Task: estimate the optB88-vdW result for Sc2IrBiO8 (Cmmm) (remark: not the ground state; doubtful: the moment doesn't fit the electron count, so bands are partly filled on this k-mesh).
Answer: largest on-site spin moment 0.887 Bohr magnetons